First-principles data

When the formation of Mo* and Br* from MoBr* on Si-terminated tetragonal MoSi₂(112) precovered with 12.1 × 10¹⁴ O atoms/cm² (1.24 nm² cell) is calculated with RPBE//rev-vdW-DF2 (remark: the surface itself rearranges; the layer rearranges into a higher form than its reference, and a lower one may exist; the layer has a lower arrangement that the search missed; may include a further rebuilding of the surface), the intrinsic activation energy of the surface step, from the adsorbed reactant is 0.20 eV.
When the reaction Mo((CH3)3CNH)((CH3)3CN)(NH3)* → Mo((CH3)3CN)2(NH3)* + H* on Mo/N-terminated β-Mo2N(001) is calculated with RPBE//rev-vdW-DF2 (remark: the program warned about an electronic state; the barrier may be too low, as DFT didn't follow the whole path), the intrinsic activation energy of the surface step, from the adsorbed reactant is 1.09 eV.